Within r²SCAN, Y substituting for Ti in Ti2AlC (P63/mmc, #194) is found to have a Bader charge on Y of 1.57 e, a magnetic moment on the Y atom of 0 Bohr magnetons, a V_rel of 13.4 Å³, a nearest Y–C separation of 2.40 Å and a nearest Y–Al separation of 2.97 Å.
Within r²SCAN, Y migration by the vacancy mechanism in W (Pm-3n) (on W's site, paired with a vacancy of W) is found to have a net Bader charge of the Y atom in the transition state of 1.32 e, an Y magnetic moment at the saddle point of 0 Bohr magnetons, a V_rel (saddle point) of 1.9 Å³ and a shortest Y–W separation in the transition-state geometry of 2.58 Å.
Within r²SCAN, Y migration by the vacancy mechanism in Nb4N3 (I4/mmm) (on Nb's site, paired with a vacancy of Nb) is found to have a net Bader charge of the Y atom in the transition state of 1.73 e, an Y magnetic moment at the saddle point of 0 Bohr magnetons, a V_rel (saddle point) of 9.4 Å³ and a shortest Y–N separation in the transition-state geometry of 2.07 Å.